Q: What does a calculation of effective masses (r2SCAN on HSE06's structure, without spin-orbit coupling) give for SrCaSn2O6 in R3?
A: The minimum eigenvalue of the hole effective-mass tensor is 3.28 m_e, the maximum eigenvalue of the hole effective-mass tensor is 5.87 m_e, the separation ΔE between the top valence band and the next lower band at the hole band edge is 0.22 eV, the minimum CB to CB+1 separation ΔE_min around the CBM is 3.39 eV and the closest approach in energy of the top valence band to the next lower band around the VBM is 0.02 eV.

Task: estimate the r2SCAN meta-GGA result for Rh2B in Pnma.
Answer: width of the photon-energy range with indefinite permittivity 0.00 eV, C*_ab 4, CIELAB lightness 83, redness (a*) 0.00, b* 4 and smallest eigenvalue of the plasma frequency tensor 2.96 eV

Task: estimate the r2SCAN+rVV10 result for NiHfS2Br2 in R-3m (remark: the magnetic order is undecided).
Answer: total magnetic moment per atom 0.33 Bohr magnetons per atom

Task: estimate the r2SCAN+U result for ScAlMoO6 in Pbcn.
Answer: four-phonon scattering fraction for heat-carrying modes at 300 K from the Boltzmann transport equation with r2SCAN+U 4 %, largest eigenvalue of κ_lat (r2SCAN+U, phonon BTE, T = 300 K) 5.23 W m-1 K-1, r2SCAN+U BTE phonon MFP at 50% thermal conductivity accumulation at 300 K 14.9 nm and directionally averaged isotopically pure lattice thermal conductivity κ_lat at 300 K from the Boltzmann transport equation with r²SCAN+U 4.39 W m-1 K-1